Crystal  Space group  Functional  Formation energy from the elements [eV per atom]
Mg8NiRh3  C2/m, no. 12  r2SCAN+rVV10  -0.32
CsRbPdCuCl6  I-4m2, no. 119  HSE06  -1.21